formula & symmetry & case & method & remark & result \\
\hline
zinc-blende indium phosphide & F4̄3m & Hᵢ–N_P complex, charge 0, C3v symmetry, local vibrational mode: the 2nd highest of 4, a bend or wag of H across its bond to N, 2-fold degenerate & r2SCAN meta-GGA & - & deuterium isotopic shift Δν in the harmonic approximation (D substituted for the defect H) -237.8 1/cm; harmonic frequency ratio r = ω(H)/ω(D) for deuterium substitution of the defect's hydrogen 1.372; harmonic ¹⁴N → ¹⁵N isotope shift for the defect N atom -1.2 1/cm \\
O-vacancy defect near the interface between Al₂O₃ and Si(001) & - & 1.0 Å into amorphous Al₂O₃ from interface 2 = lower (001) Si face against Al₂O₃, 2 Al + 1 Si coordinated site & HSE06 hybrid DFT & one site in one model; one charge is only metastable; a nearby site is lower; a lower state of another sort isn't counted; a lower structure may be missing; this method missed its lab check; includes rebonding & ΔQ (+2/0) 11.1 amu^½ Å \\
monoclinic hafnium oxide & - & V_O–V_Hf complex, O site, CN = 3 (Hf), d_avg = 2.08 Å, M = 0 μB (q = -2), 1 μB (q = -3), metastable at q = -2 & DD-r²SCAN & the host also self-traps holes; such values missed their lab check & vertical photoluminescence energy for hole capture at charge -3 4.12 eV; E_abs for hole photoemission to the valence band from q = -2 (vertical) 6.54 eV \\
4H-SiC & P63mc & Ga on Si's site next to Mg on Si's site, 4H polytype, charge -1, spin 1, on the hexagonal site of Si and the quasi-cubic site of Si, about C1 symmetry, nucleus: Si with 4 C at 1.85 to 1.89 Å, 3.76 Å from the atom with the most spin & r²SCAN on HSE06 geometries & the ground state is unsure & Voronoi spin population of the atom 0.001 electrons \\
zinc-blende BP & F-43m & Se on P's site & HSE06 hybrid DFT & a further charge may be stable; this method missed its lab check & most positive stable charge 1 e; lowest stable charge state 0.00 e \\
reaction HfHCpCl2* → HfHCl2* + (Cp)* on Hf/N-terminated HfN(100) & - & - & RPBE//rev-vdW-DF2 & this method puts whole depositions too far uphill & energy of reaction with all species adsorbed separately 0.86 eV \\
monoclinic zirconia & - & Mg_Zr defect, overall spin moment 0 μB when the defect charge is 0, 1 μB when it is -1 & HSE06 hybrid DFT & one charge is never the lowest (negative U); one vibration describes it poorly; such values missed their lab check & effective phonon energy ħΩ in charge state 0, along the 0/-1 configuration coordinate 92 meV; effective phonon energy ħΩ in charge state -1, along the 0/-1 configuration coordinate 36 meV \\
N₂H₄/wz-ZnO(101̄0) (clean) & - & molecular adsorption, coverage 0.75 nm⁻² & r²SCAN+rVV10 & - & adsorption energy (negative if bound) -1.99 eV \\